compound & space group & system & functional & result \\
\hline
Ba2HfSe4 & P21/m & sodium-on-barium substitution (Na_Ba) (site 2 of 2), 6.25% Na substitution & r2SCAN & theoretical widest gap in the density of states around EF 2.514 eV; theoretical energy gap between occupied and unoccupied states 0.000 eV \\
Zr3GeO8 & P-43m & - & SevenNet-l3i5 (machine-learned potential) & θD from the mean sound velocity 544.6 K \\